DFT results

Q: What does HSE06 hybrid DFT give for neutral gallium on the nickel site in NiGaAlO4 (nickel gallium aluminum oxide) [#74] (28-atom cell, from the pure elements) (remark: not the ground state; doubtful: it includes the strain energy of another functional's geometry)?
A: The formation energy is 1.9 eV.

Task: estimate the HSE06 hybrid DFT result for a neutral S vacancy in MgPbSSe [P2/m] (32-atom cell, from the pure elements) (remark: doubtful: it includes the strain energy of another functional's geometry).
Answer: formation energy 2.4 eV

Task: estimate the LAK result for a neutral vacant lithium site in a sheet of LiH2N (48-atom cell, from the pure elements) (remark: doubtful: it includes the strain energy of another functional's geometry).
Answer: formation energy 3.4 eV

Task: estimate the HSE06 hybrid DFT result for neutral boron at an interstitial site in Y8PtSe3S4 [#166] (32-atom cell, from the pure elements) (remark: doubtful: it includes the strain energy of another functional's geometry).
Answer: formation energy 2.6 eV